Calculated properties

Compound & Space group & Functional & Result \\
\hline
Ba₂Ag₄Sn₃Sb & #115 & DFT-r2SCAN & barium 5d density of states at the Fermi energy per eV per barium atom 0.52; silver 4d density of states at the Fermi energy per eV per silver atom 0.093; tin 5s density of states at the Fermi energy per eV per tin atom 0.043; tin 5p density of states at the Fermi energy per eV per tin atom 0.80; antimony 5s density of states at the Fermi energy per eV per antimony atom 0.099; antimony 5p density of states at the Fermi energy per eV per antimony atom 0.43 \\
CaBe2Ge2-type SmNi₂As₂ & - & DFT-r2SCAN & samarium 5d density of states at the Fermi energy per eV per samarium atom 0.30; nickel 3d density of states at the Fermi energy per eV per nickel atom 0.42; arsenic 4s density of states at the Fermi energy per eV per arsenic atom 0.021; arsenic 4p density of states at the Fermi energy per eV per arsenic atom 0.20 \\
Pd₂PtZn₄ & #65 & DFT-r2SCAN & palladium 4d density of states at the Fermi energy per eV per palladium atom 0.16; platinum 5d density of states at the Fermi energy per eV per platinum atom 0.20; zinc 3d density of states at the Fermi energy per eV per zinc atom 0.007 \\
SmAuBi2 & P4/nmm & r2SCAN+rVV10 & samarium 5d density of states at the Fermi energy per eV per samarium atom 0.30; gold 5d density of states at the Fermi energy per eV per gold atom 0.052; bismuth 6s density of states at the Fermi energy per eV per bismuth atom 0.029; bismuth 6p density of states at the Fermi energy per eV per bismuth atom 0.37 \\
FeRh2Pt & I-4m2 & DFT-r2SCAN & iron 3d density of states at the Fermi energy per eV per iron atom 0.39; rhodium 4d density of states at the Fermi energy per eV per rhodium atom 1.24; platinum 5d density of states at the Fermi energy per eV per platinum atom 0.63 \\
YScRh₂ & #123 & DFT-r2SCAN & yttrium 4d density of states at the Fermi energy per eV per yttrium atom 0.23; scandium 3d density of states at the Fermi energy per eV per scandium atom 0.26; rhodium 4d density of states at the Fermi energy per eV per rhodium atom 0.31 \\
Sc₃NSe & #63 & DFT-r2SCAN & scandium 3d density of states at the Fermi energy per eV per scandium atom 0.78; nitrogen 2p density of states at the Fermi energy per eV per nitrogen atom 0.069; selenium 4p density of states at the Fermi energy per eV per selenium atom 0.054 \\
Ti₂Pd₂Cu₂InGa & #115 & DFT-r2SCAN & gallium 4p density of states at the Fermi energy per eV per gallium atom 0.27 \\
YCuO3 & P63cm & DFT-r2SCAN & yttrium 4d density of states at the Fermi energy per eV per yttrium atom 0.007; copper 3d density of states at the Fermi energy per eV per copper atom 0.30; oxygen 2p density of states at the Fermi energy per eV per oxygen atom 0.14 \\
VSeS & #166 & r2SCAN+rVV10 & vanadium 3d density of states at the Fermi energy per eV per vanadium atom 0.76; selenium 4p density of states at the Fermi energy per eV per selenium atom 0.12; sulfur 3p density of states at the Fermi energy per eV per sulfur atom 0.073 \\
V₄WMn & #10 & DFT-r2SCAN & vanadium 3d density of states at the Fermi energy per eV per vanadium atom 0.86; tungsten 5d density of states at the Fermi energy per eV per tungsten atom 0.33; manganese 3d density of states at the Fermi energy per eV per manganese atom 0.36 \\
Sc₃Te & #63 & DFT-r2SCAN & scandium 3d density of states at the Fermi energy per eV per scandium atom 0.84; tellurium 5s density of states at the Fermi energy per eV per tellurium atom 0.008; tellurium 5p density of states at the Fermi energy per eV per tellurium atom 0.057 \\
Hf₂Ni₃Zn₂ & #166 & DFT-r2SCAN & hafnium 5d density of states at the Fermi energy per eV per hafnium atom 0.54; nickel 3d density of states at the Fermi energy per eV per nickel atom 0.37; zinc 3d density of states at the Fermi energy per eV per zinc atom 0.005 \\
Ti2CS & P63/mmc & DFT-r2SCAN & titanium 3d density of states at the Fermi energy per eV per titanium atom 0.44; carbon 2p density of states at the Fermi energy per eV per carbon atom 0.023; sulfur 3p density of states at the Fermi energy per eV per sulfur atom 0.028 \\
Y₂IrPdC & #123 & DFT-r2SCAN & yttrium 4d density of states at the Fermi energy per eV per yttrium atom 0.41; iridium 5d density of states at the Fermi energy per eV per iridium atom 0.34; palladium 4d density of states at the Fermi energy per eV per palladium atom 0.19; carbon 2p density of states at the Fermi energy per eV per carbon atom 0.17 \\
Mn₃NiP₂ & #26 & DFT-r2SCAN & manganese 3d density of states at the Fermi energy per eV per manganese atom 0.17; nickel 3d density of states at the Fermi energy per eV per nickel atom 0.16; phosphorus 3p density of states at the Fermi energy per eV per phosphorus atom 0.073 \\
Hf₂Fe₃Ir & #194 & DFT-r2SCAN & hafnium 5d density of states at the Fermi energy per eV per hafnium atom 0.38; iron 3d density of states at the Fermi energy per eV per iron atom 0.50; iridium 5d density of states at the Fermi energy per eV per iridium atom 0.43 \\
Ti4Ta2Ge5 & Ibam & DFT-r2SCAN & titanium 3d density of states at the Fermi energy per eV per titanium atom 1.05; tantalum 5d density of states at the Fermi energy per eV per tantalum atom 0.42; germanium 4s density of states at the Fermi energy per eV per germanium atom 0.010; germanium 4p density of states at the Fermi energy per eV per germanium atom 0.071 \\
Co₂NiAl₄ & #166 & DFT-r2SCAN & cobalt 3d density of states at the Fermi energy per eV per cobalt atom 0.68; nickel 3d density of states at the Fermi energy per eV per nickel atom 0.27; aluminum 3p density of states at the Fermi energy per eV per aluminum atom 0.19 \\
BiThTe & #129 & r2SCAN+rVV10 & bismuth 6s density of states at the Fermi energy per eV per bismuth atom 0.029; bismuth 6p density of states at the Fermi energy per eV per bismuth atom 0.25; thorium 6d density of states at the Fermi energy per eV per thorium atom 0.54; thorium 5f density of states at the Fermi energy per eV per thorium atom 0.49; tellurium 5s density of states at the Fermi energy per eV per tellurium atom 0.007; tellurium 5p density of states at the Fermi energy per eV per tellurium atom 0.041 \\
Hf₂TiInB & #123 & DFT-r2SCAN & hafnium 5d density of states at the Fermi energy per eV per hafnium atom 0.17; titanium 3d density of states at the Fermi energy per eV per titanium atom 0.35; indium 5s density of states at the Fermi energy per eV per indium atom 0.00; indium 5p density of states at the Fermi energy per eV per indium atom 0.009; boron 2p density of states at the Fermi energy per eV per boron atom 0.023 \\
Ni₄Rh₄Zn & #139 & DFT-r2SCAN & nickel 3d density of states at the Fermi energy per eV per nickel atom 0.75; rhodium 4d density of states at the Fermi energy per eV per rhodium atom 0.72; zinc 3d density of states at the Fermi energy per eV per zinc atom 0.014 \\
BaGa3Al4 & P4/mmm & DFT-r2SCAN & barium 5d density of states at the Fermi energy per eV per barium atom 0.11; gallium 4s density of states at the Fermi energy per eV per gallium atom 0.041; gallium 4p density of states at the Fermi energy per eV per gallium atom 0.16; aluminum 3p density of states at the Fermi energy per eV per aluminum atom 0.12 \\
V₃MnGa & #12 & DFT-r2SCAN & vanadium 3d density of states at the Fermi energy per eV per vanadium atom 0.48; manganese 3d density of states at the Fermi energy per eV per manganese atom 0.24; gallium 4s density of states at the Fermi energy per eV per gallium atom 0.009; gallium 4p density of states at the Fermi energy per eV per gallium atom 0.096 \\